MS2 run on cubic PbZrO3 finished: ΔEf = -2.48 eV/atom
LDA run on PdPtGe (space group Amm2), +5.4% shear strain between [010] and [001] finished: electronic density of states near the Fermi level (within about 0.2 eV) = 0.231 states/eV per atom
r2SCAN run on BaMnSb2 (space group I4/mmm), at 2 gigapascals finished: change in cell volume = -4.518 %
MACE-MPA-0 (machine-learned potential) run on Co2PdSi6 (space group P-3m1) finished: G_VRH = 51.35 GPa, Young's modulus E in the Hill approximation = 140.3 GPa, elastic stiffness constant C11 = 249.2 GPa, elastic stiffness constant C12 = 133.0 GPa, elastic stiffness constant C13 = 141.2 GPa, elastic stiffness constant C33 = 246.2 GPa
PBEsol run on Zr3C (space group R-3c) (remark: without LO-TO splitting) finished: top zone-centre optical mode = 549 cm-1
PBE run on W6Mo (space group R-3) finished: electronic density of states near the Fermi level (within about 0.2 eV) = 0.458 states/eV per atom
PBE run on MgMnF4 (space group Cmmm), uniaxial strain ∥ [010]: +1% finished: maximum site-projected spin moment = 4.480 μB, strain energy per atom = 0.277 meV/atom, σ_uniaxial (tensile > 0) = 1.348 GPa
MACE-MPA-0 (machine-learned potential) run on CuIn2Al3O8 (space group Cm) (remark: without LO-TO splitting) finished: top zone-centre optical mode = 710 cm-1
LDA run on ordered AlAs0.5Sb0.5 (space group R3m), +0.75% biaxial strain parallel to (0001) finished: strain energy per atom = 1.128 meV/atom, avg. in-plane stress (+ = tension) = 0.984 GPa
revPBE run on InAsS4, 2D form, +2% in-plane biaxial strain (remark: doubtful: the average over energy may be far from the value at the Fermi level itself, and can even change the other way) finished: electronic density of states near the Fermi level (within about 0.2 eV) = 0.424 states/eV per atom
LDA run on TiO2-II (space group Pbcn), uniaxial strain ∥ [001]: +1.6% (remark: without LO-TO splitting) finished: top zone-centre optical mode = 831 cm-1 [experimental value: unstrained TiO2 (rutile, P42/mnm): highest zone-centre phonon 826 cm⁻¹ (Raman-active B2g mode)]
HSE06 run on NaLi2CuTiSe4 (space group P-42m), (001) biaxial strain, ε∥ = -3%, ε⊥ = 0 finished: calculated electronic band gap = 2.61 eV
LDA run on double perovskite Ba2ScNbO6 finished: average volume per atom = 13.4 Å3/atom
PBEsol run on TiTa2NbO8 (space group C2/m) (remark: doubtful: it includes the strain energy of another functional's geometry) finished: ΔEf = -2.80 eV/atom
PBE run on TaAg3 (space group Pm-3m) finished: ρ = 11.59 g/cm3, average nearest-neighbor distance ⟨dNN⟩ = 2.945 Å, lattice parameter a = 4.165 Å, ⟨d⟩ from the Ag site to its 12 NNs = 2.945 Å
PBE run on GeIn2STe3, 2D form finished: electronic density of states near the Fermi level (within about 0.2 eV) = 0.269 states/eV per atom
PET-MAD-S 1.6 (machine-learned potential) run on AgMo3 (space group P4/mmm) (remark: doubtful: it relaxed to a cell whose proportions differ from the given one's by over 8%; without LO-TO splitting) finished: top zone-centre optical mode = 214 cm-1
PBE0@PBE run on LiBiSe2 (space group R-3m) finished: calculated minimum direct band gap = 1.975 eV
PBEsol run on TaVO5 (space group P2/m), at 15 gigapascals finished: calculated electronic band gap = 0.59 eV
LDA run on Zn4Se3Te (space group P3m1) finished: ΔEf = -0.59 eV/atom
PBE run on CaAu2In (space group Fm-3m) finished: ρ = 10.35 g/cm3, average nearest-neighbor distance ⟨dNN⟩ = 3.058 Å, lattice parameter a = 7.063 Å, ⟨d⟩ from the Ca site to its 8 NNs = 3.058 Å
PBE run on Li2PbNP (space group P4/mmm) finished: bulk modulus B = 64 GPa
GFN1-xTB (tight binding) run on ordered W0.5Mo0.5SSe (space group P-6m2) finished: harmonic mean of the directional hole effective masses = 1.047 m_0, G_VRH = 30.16 GPa, Young's modulus E in the Hill approximation = 76.33 GPa, elastic stiffness constant C11 = 166.8 GPa, elastic stiffness constant C12 = 31.83 GPa
r2SCAN run on HfMoN2 (space group P-3m1), +2.25% uniaxial deformation along [1-100], cell otherwise fixed finished: average nearest-neighbor distance ⟨dNN⟩ = 2.244 Å, shortest N–neighbor distance in the first coordination shell = 2.242 Å, longest N bond length in the first coordination shell = 2.255 Å